Calculated properties

## orthorhombic NiGe [Pnma], (001) surface, 5.7 Å film
PBEsol results
surface energy: 1.6 J/m²

## AlBN2 [R3m], (11-20) surface, 14.2 Å film
r2SCAN results
remark: doubtful: the cells may differ in a second way, such as a distortion that only some of them made, so their differences needn't come from the stated change
surface energy: 0.7 J/m²

## monoclinic MoP4 (molybdenum tetraphosphide) [C2/c], (001) surface, 5.4 Å thick film
MACE-MPA-0 (machine-learned potential) results
surface energy: 0.9 J/m²

## cubic Cu2Co(110) surface [Fm-3m], 3.9 Å thick film
PBEsol results
remark: doubtful: it includes the strain energy of another functional's geometry
surface energy: 1.8 J/m²